DFT results

## transition structure for formation of SiH₂ICH₂CH₃ and Al(C₂H₅)₂I via gas-phase ligand exchange of SiH₂I₂ with Al(C₂H₅)₃, singlet path
ωB97X-D3(BJ) results
distance between the Al and I atoms of the bond being made: 2.61 angstrom
Mayer bond order (MBO) of the Al–I bond being formed: 0.65